First-principles data

Compound & Space group & Functional & Remark & ħω_p,ab [eV] & c-axis Drude plasma frequency [eV] & Orientation-averaged ρλ product [10⁻¹⁶ Ω m²] & ab-plane ρ × λ [10⁻¹⁶ Ω m²] & c-axis resistivity scaling figure of merit (ρ$_{0λ}$) [10⁻¹⁶ Ω m²] & Isotropic Poisson ratio (VRH) \\
\hline
intermetallic CoCu & P4/nmm & PBEsol & - & 6.607 & 5.725 & 6.200 & 5.502 & 8.311 & 0.321 \\
intermetallic FePt$_{2}$Li & P4/mmm & PBEsol & not the ground state & 5.877 & 6.231 & 8.248 & 8.809 & 7.317 & 0.344 \\